Computed values

HISS+SOC gives the (010) surface of TiGa2F8 in C2/m (3.4 Å film) an electron affinity of 5.14 eV.
HSE06 predicts that a film with its surfaces parallel to the (11-20) planes of In4P3As (~10 Å slab cut parallel to {110} of the cubic parent structure, with N occupying the outermost As sites) has an electron affinity of 4.00 eV.
HISS gives the (11-20) surface of LiSrP in P-6m2 (8.5 Å film) an electron affinity of 2.10 eV.
revTPSS predicts that the (11-20) facet of rhombohedral Mg2SeTe in R3m (film thickness 15.3 Å) has an electron affinity of 3.32 eV.
HSE06 predicts that the (100) facet of tetragonal ZrTiO4 (zirconium titanate) in P-42_1m (film thickness 7.1 Å) has an electron affinity of 4.30 eV.
HSE06 gives a two-dimensional crystal of In3GaTe3Se (remark: doubtful) an electron affinity of 4.16 eV.
HSEsol+SOC gives the (010) surface of CsHIF7 in P-1 (15.5 Å film) an electron affinity of 3.31 eV.
r2SCAN gives the (010) facet of monoclinic Ba2SiO2S2 in P2_1/m (film thickness 6.1 Å) an electron affinity of 1.39 eV.